r2SCAN+rVV10 predicts that AgSc3Mg2 in P4/mmm, #123 has an energy of formation of -0.12 eV per atom. PBEsol predicts that a neutral Cd_Sn center (site 2 of 2) in SnCdKCs in Amm2, #38 (supercell size: 32 atoms, reference: pure elements) has a defect formation energy of 1.23 eV.